{"compound": "ScMgNi2", "space_group": "Fm-3m", "method": "r2SCAN meta-GGA", "unscreened plasma energy of free electrons [eV]": 6.34, "lowest plasmon [eV]": 13.95, "plasmonic quality −ε1/ε2 at 633 nm": 0.46, "sunlight absorbed by an opaque piece [%]": 35, "daylight through a 10 nm film [%]": 44, "mean interband ε2 from 800 to 2500 nm": 14}
{"compound": "K2NaSnF8", "space_group": "P2/m", "method": "r2SCAN meta-GGA", "magnetisation [T]": 0.057}
{"compound": "orthorhombic OsNa5O4N", "space_group": "Cmcm", "method": "r2SCAN meta-GGA", "mean electron effective mass [electron masses]": 2.40}
{"compound": "monoclinic AlBa2NaP3", "space_group": "C2/m", "method": "r2SCAN+rVV10 shifted to the HSE06 gap", "refractive index at long wavelengths": 2.78, "electronic permittivity": 7.71, "refractive index at 589 nm": 3.21, "birefringence at long wavelengths": 0.107, "birefringence at 589 nm": 0.222, "onset of direct absorption at 1 per μm [eV]": 1.78}